{"compound": "Ru6CoAg intermetallic", "space_group": "#123", "system": "substitutional zinc impurity at the silver site, 1 out of 4", "method": "DFT (LDA)", "electronic DOS in a window of about ±0.4 eV centered on the Fermi energy [states/eV per atom]": 1.327}
{"compound": "Ti2Ni3Cu3", "space_group": "R32", "system": "(10-10) surface, 3.9 Å film", "method": "DFT-r2SCAN", "workfunction [eV]": 4.03}
{"compound": "magnesium mercury zinc sulfide MgHgZn2S4", "space_group": "#160", "system": "(11-20) face, 9.8 Å thick", "method": "HSEsol", "calculated VBM–CBM gap [eV]": 2.64}
{"compound": "niobium tin sulfide NbSn2S6", "space_group": "#162", "system": "two-dimensional structure, 2L", "method": "mBEEF", "electronic DOS in a window of about ±0.2 eV centered on the Fermi energy [states/eV per atom]": 0.200}
{"compound": "Bi3SbS2Se2Te2", "space_group": "#6", "method": "r²SCAN+D3(BJ)", "V/N [Å^3/atom]": 29.8}
{"compound": "Sr2Ag2ZrS5", "space_group": "C2/m", "method": "SevenNet-0+D3(BJ) (machine-learned potential)", "formation enthalpy [eV/atom]": -1.46}
{"compound": "Ti2TaSn intermetallic", "space_group": "#131", "system": "neutral titanium vacancy, simulation box of 32 atoms", "method": "r²SCAN+SOC", "electronic DOS in a window of about ±0.4 eV centered on the Fermi energy [states/eV per atom]": 1.220}
{"compound": "zirconium triselenide (ZrSe3)", "space_group": "#11", "system": "substitutional magnesium impurity at the selenium site (site 1 of 3), 1 out of 24", "method": "rVV10", "electronic DOS in a window of about ±0.4 eV centered on the Fermi energy [states/eV per atom]": 0.132}